DFT results

According to GGA-PBEsol, a (110)-cut slab of Ag8Au (about 12 Å thick ({100} on the underlying cubic axes), with Cu for the outermost Ag) has a DOS within ~0.2 eV of EF of 0.313 states/eV per atom.

At the r²SCAN level, the Al3Ga2Zr(001) surface (space group C2/c) (3.9 Å film) shows a DOS within ~0.2 eV of EF of 0.404 states/eV per atom.

At the GGA-PBEsol level, the FeLaP2Ru(100) surface (space group I-4m2) (7.8 Å film) shows a DOS within ~0.2 eV of EF of 0.849 states/eV per atom.

According to GGA-PBEsol, a (001) film of Ni4Au2Sn7 (about 8 Å thick (on the ordered crystal's own axes)) has a DOS within ~0.2 eV of EF of 0.633 states/eV per atom.

According to HSE06, GaPt2Sc2 (space group Immm) has a DOS within ~0.2 eV of EF of 0.383 states/eV per atom.

According to r²SCAN, the (010) surface of La2PtSn2 (space group C2/m) (7.0 Å film) has a DOS within ~0.2 eV of EF of 0.708 states/eV per atom.

At the HSE06 level, the LuPb2(100) surface (space group I4/mmm) (9.6 Å film) shows a DOS within ~0.2 eV of EF of 0.706 states/eV per atom.

At the r²SCAN+SOC level, PtSi2Zr2 (space group P4/mbm) shows a DOS within ~0.2 eV of EF of 0.437 states/eV per atom.

At the HSE06 level, Si6TaTi2 (space group C222) shows a DOS within ~0.2 eV of EF of 0.231 states/eV per atom.

When Fe0.5Ni0.5 (alloy, Fm-3m) is measured, the ordered moment is 2.6 μB (for Fe, neutron diffraction and magnetometry). At the mBEEF level, L10 FeNi shows a DOS within ~0.2 eV of EF of 0.590 states/eV per atom, a ⟨vF⟩ of 5.173 10⁵ m/s, a spin polarization ratio near the Fermi energy of -50.87 % and a largest local magnetic moment (spin contribution) of 2.832 μ_B.

At the GGA-PBEsol level, the IrTiZn2(110) surface (space group F-43m) (8.6 Å film) (remark: doubtful: the cells may differ in a second way, such as a distortion that only some of them made, so their differences needn't come from the stated change) shows a DOS within ~0.2 eV of EF of 0.629 states/eV per atom.

At the LDA level, the Al5MnRh6(010) surface (space group Cmmm) (6.3 Å film) shows a DOS within ~0.2 eV of EF of 0.649 states/eV per atom and a largest local magnetic moment (spin contribution) of 3.327 μ_B.